[LAK + Landauer transport] bcc Mo Σ3(110) twist GB with Cl solute, replacing Mo, 4.75 solute atoms per nm² (remark: the same calculation in r2SCAN missed its lab check on pure metals' clean boundaries; may not be converged): specific resistance added to the clean boundary's = 0.413 fΩ m², specific resistance = 1.20 fΩ m², mean electron reflection probability = 57.3 %, Landauer conductance per area = 0.4752 ×10¹⁵ S/m²